Computed values

- cubic ZnTe, F_{Te}, charge state +1, F relaxed off-center: HSE06 on-site force constant of F along the softest direction 1.4 eV/Å², F self-force constant in the principal direction of intermediate stiffness 2.8 eV/Å², on-site force constant of F along the stiffest direction 7.5 eV/Å²